Computed values

Calculations on an N dangling bond (backed by two Si) near the interface of SiO2 on Si3N4 (6.6 Å into the amorphous Si3N4 from interface 2, total charge 0, reaction: N-H → bare N + H on a nearby anion) with r²SCAN + harmonic transition-state theory (remark: one path at one site in one model; only H's modes are counted; no tunnelling; not checked against measurements) yield a k_H/k_D for the forward reaction at 125 °C of 3.3 and a k_H/k_D for the forward reaction at 400 °C of 2.2. With DFT-r2SCAN, we obtain for an O atom (bonded to 3 In and 1 Zn; 2.92 Å from the defect) at an O vacancy holding one H (charge -1; as H on metal; the missing O was bonded to 2 In and 2 Zn; nearest metals Zn at 1.9 Å, In at 1.9 Å, Zn at 2.4 Å, In at 2.6 Å and Zn at 3.0 Å) in amorphous oxide of In and Zn in the atomic ratio 1:2 (remark: not checked against measurements; a learned potential made the glass; it may ionize in a larger cell; metals trap two of the electrons, and in HSE06 such forms are almost never as stable as charge +1; without the cell's charged background, about 0.2 eV higher per unit of positive charge; with the core hole its sign may differ) an initial-state O 1s binding energy relative to the average for oxygen in the defect-free film of -0.14 eV and an initial-state O 1s core-level binding energy shift relative to the same atom in the defect-free structure of -0.14 eV. With r²SCAN molecular dynamics, we obtain for one impact of a neutral 25 eV Ar atom on initially bare Ru(0001) after adding 15.9 O per nm² (impinging normally, impact parameters 0.79 Å (O, 1.2 Å above the top) and 0.77 Å (Ru, at the top), slab 0 K, depth below the host's uppermost atom, negative if above) (remark: one trajectory, not a mean) a lattice kinetic energy of the slab at time 1.2 fs of 0.00 eV, a lattice kinetic energy of the slab at time 7.1 fs of 0.00 eV, a lattice kinetic energy of the slab at time 13 fs of 0.04 eV, a lattice kinetic energy of the slab at time 20.3 fs of 1.38 eV, a lattice kinetic energy of the slab at time 31.1 fs of 5.23 eV and a lattice kinetic energy of the slab at time 34.9 fs of 6.80 eV. With HSE06 on r²SCAN+rVV10 geometries, we obtain for an antiparallel bilayer of Bi2Se3 in AbCaB CbAcB stacking (stacking notation starts at the bottom, capitals mark anions) (remark: not checked against measurements; rough at this method's coarser settings) a ⟨φ⟩_top − ⟨φ⟩_bottom (layer averages of the electrostatic potential at the atoms) of 3.4 mV. Calculations on oxygen vacancy with incorporated nitrogen near the interface between amorphous HfO2 and the amorphous In3GaZn2O8 beneath it (z = 0.5 Å into amorphous In3GaZn2O8, with z = 0 at interface 1) with HISS (remark: one site in one model; the passivant doesn't stay bonded at the defect; includes a wider rearrangement of the stack; the same calculation in HSE06 missed its lab check) yield a +5/0 trap level above the valence band edge of amorphous In3GaZn2O8 of 2.01 eV. With rev-vdW-DF2, we obtain for CH2CH2N(CH2)CH2(ads) → CH2CH2NCH2(ads) + CH2(ads) on Ni2Al3(10-11) with Al termination a d_TS(N-C), breaking bond of 2.41 Å, an absolute value of the transition-state imaginary frequency, frozen slab of 174 cm^-1, a net QTAIM charge on the adsorbate in the transition state of -2.81 e and a ZPE correction to the forward barrier of -0.15 eV. With r²SCAN+rVV10, we obtain for the etch step (*Ge)GeCl3 + HCl(g) → *GeH + GeCl4(g) (HCl breaking the last Ge-Ge back bond) on H/Ge(111) at a coverage of one H on every top-layer Ge atom (simulation box with 1.25 nm² in-plane area) (remark: its k-points omit Γ, so the gap may be too wide) an E_HOMO − E_vac of the slab before reaction of -5.34 eV, a position of the slab's lowest empty level prior to reaction, with the vacuum level set to zero of -3.85 eV and a highest occupied energy level of the slab relative to vacuum after the reaction step and removal of any gaseous product of -4.69 eV. Calculations on a lithium-on-beryllium substitution adjacent to hydrogen in an interstitial position in wurtzite beryllium oxide (charge 0, atom: Be with 4 O at 1.62 to 1.72 Å and 1 Li at 2.16 Å, 2.2 Å from the defect) with PBEsol ΔSCF on r²SCAN geometries (remark: such values missed their lab check, which had only other elements) yield a change in beryllium 1s binding energy from its perfect-crystal value of -0.11 eV. Calculations on the Ru(0001)/w-Al0.67Sc0.33N(0001)/Ru(0001) junction in short circuit (8 cation planes thick, ordered alloy with zigzag chains of the rarer cation, hcp Ru strained to fit the film, abrupt single-domain model, with 1 N added for each outermost cation at its top interface, polarized toward the top interface) with r²SCAN+rVV10 (remark: not checked against measurements; includes any change in the interface's reconstruction) yield an uncorrected E_form relative to the stoichiometric interface, with the nitrogen chemical potential set by N2 at 0 K of -1.03 eV per N added. With r²SCAN+rVV10//rev-vdW-DF2, we obtain for the reaction Ni(CH2CHCH2)2* → Ni(CH2CHCH2)* + CH2CHCH2* on Ni-terminated δ-Ni2Si(100) (axes b < a < c) precovered with 2.9 N(CH3)2 per nm² (1.05 nm² cell) (remark: the same calculation in rev-vdW-DF2 missed its lab check on clean surfaces' barriers; the layer rearranges into a higher form than its reference, and a lower one may exist; an adsorbed state may be short-lived; DFT didn't follow the whole path) a transition-state energy relative to the adsorbed reactant of 0.27 eV. Calculations on wurtzite Al0.86B0.14N(0001) sandwiched between short-circuited W-terminated WN(0001) electrodes (8 cation planes thick, ordered alloy with zigzag chains of the rarer cation, NiAs-type WN strained to fit the film, single domain, planes counted from the interface that the polarization points away from) with r²SCAN+rVV10 (remark: not checked against measurements; the electrode is strained by up to 5.5%; an interface reacted) yield a cation–anion polar displacement along the film normal in cation plane 7 of 0.57 Å and a cation–anion polar displacement along the film normal in cation plane 8 of 0.63 Å. With r²SCAN+rVV10, we obtain for an m-HfO2 (111) slab in vacuum (P21/c, 6 cation layers) (bare film, 1 Hf replaced by Al with 1 H at interstitial sites per 49 Å², dopants in the first cation layer) (remark: not checked against measurements; the k-mesh can miss a band edge) an E_vac − E_VBM at the surface closest to the dopants of 6.65 eV, an IP (far surface) of 7.18 eV, an electron affinity of the surface near the dopants of 2.18 eV, an E_vac − E_CBM at the far surface of 2.71 eV and a computed band-gap energy (counting any surface states) of 4.5 eV. With ωB97X-D3(BJ), we obtain for the saddle point for the gas-phase SiHCl2OH + H2O → SiCl2(OH)2 + H2 protonolysis reaction (on the singlet potential energy surface) a H···H distance (forming bond) of 1.13 Å and a MBO(H–H) for the bond being formed of 0.36. Calculations on a Zn atom (bonded to 4 O at 1.92 to 2.24 Å) in amorphous In-Ga-Zn oxide (In:Ga:Zn = 1:4:1) (defect-free, quenched sample 6) with r²SCAN with semicore states (remark: such values missed their lab check; a learned potential made the glass) yield a ⁶⁷Zn quadrupolar coupling constant C_Q of 50.1 MHz. With r²SCAN+rVV10, we obtain for the reaction C3H8(g) → CH(CH3)2* + H* (dissociative adsorption; CH(CH3)2 goes to the Ga atom and H to the N atom) at two top atoms that face each other across a trough (bare Ga and bare N) on bare GaN(10-10) surface (slab model with a 1.32 nm² lateral cell) a d(C–Ga) at the TS (bond formed) of 2.22 Å, a d(H–N) at the TS (bond formed) of 1.36 Å, a TS bond length of the C–H bond that is cleaved of 1.42 Å and a lower bound on the magnitude of the imaginary frequency at the transition state of 1384 cm^-1. Calculations on platinum in an interstitial position in wurtzite aluminum nitride (space group P6_3mc) (defect charge q = 0, orientation-averaged) with PBEsol (partly with r²SCAN force constants) + T-matrix and Boltzmann transport (remark: the same calculation in r2SCAN missed its lab check) yield a k_L (300 K, defect conc. 1e17 cm⁻³) of 308 W/(m·K), a phononic thermal conductivity at room temperature with 1 × 10¹⁸ defects per cubic centimeter of 282 W/(m·K), a κ_lat(300 K) at a defect concentration of 1×10¹⁹ cm⁻³ of 197 W/(m·K) and a lattice thermal conductivity κ_L (300 K, 1e20 defects/cm³) of 70.0 W/(m·K).